Simulation summary

- B1 BaS: GGA-PBEsol formation energy from the elements -2.10 eV/atom [experiment: formation enthalpy = -111.2 kcal/mol, or -2.411 eV/atom (291 K)]
- BaPbTiSnO<sub>6</sub> (Pm, #6): MACE-MPA-0 (machine-learned potential) formation energy from the elements -2.39 eV/atom
- Be<sub>3</sub>LaYAs<sub>4</sub> (P-6m2, #187): rSCAN formation energy from the elements -0.70 eV/atom
- Au<sub>2</sub>PbPSb (Amm2, #38): r²SCAN (remark: doubtful: it includes the strain energy of another functional's geometry) formation energy from the elements 0.00 eV/atom